Calculated properties

Crystal; Space group; Case; Functional; Remark; Result
monoclinic intermetallic Ti3Nb2Mo(310) surface; C2/m; -; r2SCAN; -; specific surface energy 2.23 J/m^2
NdBiAl2O6; R3; (01-12) surface; r²SCAN+rVV10; may be polar; specific surface energy 1.68 J/m^2
rhombohedral intermetallic Ta8Ir; R-3; -; optB86b-vdW; -; "calculated density 17.45 g cm⁻³; formation energy with respect to competing phases 20 meV per atom; Fermi-level density of states 0.82 per eV per atom"
monoclinic strontium tin nitride Sr4SnN4; P2_1/c; -; r2SCAN; -; volume 19.5 Å³/atom